Formula; Case; Theory; Remark; Binding energy to a neighbouring Cu vacancy (positive if they attract) [eV]; Barrier to hop into a neighbouring Cu vacancy [eV]
substitutional W on the Cu site in amorphous Cu₅₀Ta₅₀; site-averaged; DFT (r2SCAN); "not checked against measurements; a learned potential made the glass; only 1 site gave a value; sites were chosen for an easy hop of the host's atom"; -0.12; 1.22